CsCl-type CoSi, W substituting for Co (W_Co), with 12.5% tungsten by LDA -> density of states within about 0.4 eV of the Fermi energy 0.689 states/eV per atom, total spin magnetic moment of the cell 0.001 μB, largest on-site spin moment 0.000 μB
Ba2SiO4 (P21/m), (010) surface, 14.2 Å film by LDA (remark: doubtful: it includes the strain energy of another functional's geometry) -> surface formation energy 0.65 J/m²
indium antimonide InSb, Bi substituting for Sb (Bi_Sb), 1 in every 16 substituted by r2SCAN -> substitution energy 0.34 eV
RuZnO4 (P2/c), (001) surface, 10.0 Å film by PBEsol -> surface formation energy 1.07 J/m²
triclinic GeSi3C3Sn (#1), N substituting for C (N_C) (site 6 of 6), 1 in every 12 substituted by HSE06 -> density of states within about 0.4 eV of the Fermi energy 0.088 states/eV per atom
trigonal platinum silver telluride Pt2AgTe3 (#164), (0001) surface plane, 10.3 Å thick film by PBEsol (remark: doubtful) -> electron work function 4.71 eV
tetragonal Fe-Ni compound FeNi2 (#139), (110) surface plane, 3.5 Å thick film by PBEsol -> mean nearest-neighbor separation 2.383 Å, extent of the slab's atomic coordinates along the surface normal 1.772 Å, shortest interatomic distance d_min 2.368 Å
hexagonal AlNb4C2P (#187), neutral C-on-P antisite defect (C_P), 32-atom cell, chemical potentials of the pure elements by r2SCAN -> E_f 1.98 eV